DFT results

Ca3Gd9Al13Si7O44N4 (C2) / r²SCAN / ρ_calc: 5.43 g cm⁻³ / energy relative to competing phases: 39 meV per atom / E_coh per atom: 6.57 eV/atom
YSbSe2 (R-3m) / r2SCAN+rVV10 / ρ_calc: 5.39 g cm⁻³ / energy relative to competing phases: 209 meV per atom / E_coh per atom: 4.35 eV/atom / N(EF): 0.38 per eV per atom
CaGd2Al4SiO12 (I41/acd) / r²SCAN / ρ_calc: 5.20 g cm⁻³ / energy relative to competing phases: 2 meV per atom / E_coh per atom: 6.61 eV/atom
BaTa8C8 (P-42m) / r²SCAN / ρ_calc: 11.18 g cm⁻³ / energy relative to competing phases: 160 meV per atom / E_coh per atom: 7.93 eV/atom / N(EF): 0.41 per eV per atom
In3BiSe (P21/m) / r2SCAN+rVV10 / ρ_calc: 7.01 g cm⁻³ / energy relative to competing phases: 61 meV per atom / E_coh per atom: 2.85 eV/atom / N(EF): 0.01 per eV per atom
Sr4Ti3Nb2O15 (R-3m) / r²SCAN / ρ_calc: 5.04 g cm⁻³ / energy relative to competing phases: 31 meV per atom / E_coh per atom: 6.50 eV/atom
MnCr2O6 (P42/mnm) / r²SCAN / ρ_calc: 5.03 g cm⁻³ / energy relative to competing phases: 17 meV per atom / E_coh per atom: 5.14 eV/atom / N(EF): 0.13 per eV per atom
TlYCl6 (P21/c) / r2SCAN+rVV10 / ρ_calc: 3.97 g cm⁻³ / energy relative to competing phases: 35 meV per atom / E_coh per atom: 3.60 eV/atom
TlBa2F5 (Cm) / r2SCAN+rVV10 / ρ_calc: 5.80 g cm⁻³ / E_coh per atom: 5.00 eV/atom
Mg5Tl3 (P63/mcm) / r²SCAN / ρ_calc: 6.37 g cm⁻³ / E_coh per atom: 1.88 eV/atom / N(EF): 0.399 per eV per atom
Mg3TeSe2 (Imm2) / r2SCAN+rVV10 / ρ_calc: 3.51 g cm⁻³ / energy relative to competing phases: 27 meV per atom / E_coh per atom: 3.52 eV/atom
NaBiSe2 (R-3m) / r2SCAN+rVV10 / ρ_calc: 6.16 g cm⁻³ / energy relative to competing phases: -77 meV per atom / E_coh per atom: 3.12 eV/atom [measured: NaBiSe2 (NaCl type, disordered cations, Fm-3m): density 6.4 g/cm³ (powder, pycnometer)]
La2FeAlO6 (R32) / r²SCAN / ρ_calc: 6.58 g cm⁻³ / energy relative to competing phases: 20 meV per atom / E_coh per atom: 6.50 eV/atom
Si (P2/m) / r²SCAN / ρ_calc: 2.18 g cm⁻³ / energy relative to competing phases: 98 meV per atom / E_coh per atom: 4.57 eV/atom [measured: Si (Fd-3m): density 2.33 g/cm³ (bulk); Si (diamond structure, Fd-3m): cohesive energy 4.63 eV per atom]
Pa3Ge (P42/n) / r²SCAN / ρ_calc: 13.29 g cm⁻³ / energy relative to competing phases: 127 meV per atom / E_coh per atom: 5.97 eV/atom / N(EF): 1.86 per eV per atom
Sc2Mo2AlC2Cl (P63/mmc) / PBEsol / ρ_calc: 5.53 g cm⁻³ / energy relative to competing phases: 97 meV per atom / N(EF): 0.45 per eV per atom
karelianite (V2O3) / SCAN / ρ_calc: 4.98 g cm⁻³ [measured: density 4.84 g/cm³ (specific gravity)]
Ba3BiO5 (C2/m) / r²SCAN / ρ_calc: 6.56 g cm⁻³ / energy relative to competing phases: 20 meV per atom / E_coh per atom: 4.84 eV/atom
AgHg2InS4 (Cm) / r2SCAN+rVV10 / ρ_calc: 6.27 g cm⁻³ / energy relative to competing phases: 42 meV per atom / E_coh per atom: 2.81 eV/atom
CaUO4 (R-3m) / r²SCAN / ρ_calc: 7.44 g cm⁻³ / E_coh per atom: 6.63 eV/atom [measured: density 7.45 g/cm³]
TiTa6WP8 (Cmm2) / r²SCAN / ρ_calc: 10.49 g cm⁻³ / energy relative to competing phases: 2 meV per atom / E_coh per atom: 6.46 eV/atom / N(EF): 0.05 per eV per atom
Ru3Nb4O14 (P42/mnm) / SCAN / ρ_calc: 6.30 g cm⁻³ / N(EF): 0.18 per eV per atom
YNbO4 (I41/amd) / r²SCAN / ρ_calc: 4.67 g cm⁻³ / energy relative to competing phases: 121 meV per atom / E_coh per atom: 6.99 eV/atom [measured: YNbO4 (C2/c): density 5.52 g/cm³]
Mg32CrV7O40 (P2/m) / r2SCANh / ρ_calc: 4.03 g cm⁻³ / energy relative to competing phases: 19 meV per atom